DFT results

According to GGA-PBEsol, substitutional S on the Ir site at the Σ3 (111)[1-10] symmetric tilt grain boundary of CsCl-type IrAl (solute concentration at the boundary of 1 atom/0.62 nm²) (remark: not checked against measurements; the solute relaxes over 1 Å off that site) has a lowest segregation energy, referenced to a substitutional site in bulk IrAl (negative values favour segregation) of -2.24 eV.